DFT results

DFT (r2SCAN) run on Na2Nb3O6 (space group P63/mcm), (0001) surface finished: surface energy = 0.75 J/m²
DFT (r2SCAN) run on PdSrSi (space group P2₁3), (210) face finished: surface energy = 1.06 J/m²
DFT (r2SCAN) run on Ti₃La₂O₉ (space group P2/m), (010) face (remark: may be polar) finished: surface energy = 1.16 J/m²
r2SCAN+rVV10 run on ZnAg₂SiS₄ (space group I-4), (110) face finished: surface energy = 0.74 J/m²
DFT (r2SCAN) run on B₄C (space group Cm), (31-1) face (remark: may be polar) finished: surface energy = 3.23 J/m²
DFT (r2SCAN) run on SnAlCuLiRbS₅ (space group P222₁), (210) face finished: surface energy = 0.50 J/m²
DFT (r2SCAN) run on RhSrGe₃ (space group I4mm), (100) face finished: surface energy = 0.89 J/m²
DFT (r2SCAN) run on Zr12Ni13Si11 (space group Pm), (10-1) surface, no spin finished: surface energy = 2.03 J/m²